crystal, functional, shortest bond from adsorbate C to surface Ru [Å], shortest bond from adsorbate H to surface Ru [Å], longest C-H bond length within the adsorbate [Å], longest C-C bond length within the adsorbate [Å]
CH3CH2CH2CH2* on Ru(10-11), rev-vdW-DF2, 2.25, 1.90, 1.18, 1.53